Calculations on YPtGe₂ [Immm] (r2SCAN-relaxed structure, a < b < c) with HSE06 + Boltzmann transport with a constant mean free path (remark: the same calculation in r2SCAN missed its lab check; so anisotropic that a polycrystal's value can lie far from the mean) yield an ordinary weak-field Hall coefficient at 295 K (negative if electron-like) (field along a) of 3.04 ×10⁻¹⁰ m³/C, an ordinary weak-field Hall coefficient at 295 K (negative if electron-like) (field along b) of 2.53 ×10⁻¹⁰ m³/C, an ordinary weak-field Hall coefficient at 295 K (negative if electron-like) (field along c) of 8.15 ×10⁻¹⁰ m³/C and an ordinary weak-field Hall coefficient at 295 K (negative if electron-like) (averaged over directions) of 4.57 ×10⁻¹⁰ m³/C.